r²SCAN+rVV10 gives the (112) surface of LaSnBi [P4/nmm] a surface energy of 0.68 J/m2.